Formula; Theory; Remark; Log10 of the forward rate constant in s⁻¹ (200 °C, per site at unit coverages); Log10 of the forward rate constant in s⁻¹ (300 °C, per site at unit coverages); Log10 of the forward rate constant in s⁻¹ (400 °C, per site at unit coverages); Log10 of the backward rate constant in s⁻¹ (300 °C, per site at unit coverages)
the reaction CH3CH* + O* → CH2CH* + OH* on Ir(111); harmonic transition-state theory on optB88-vdW//rev-vdW-DF2; the same calculation in rev-vdW-DF2 missed its lab check on barriers; 2.7; 4.5; 5.8; 4.8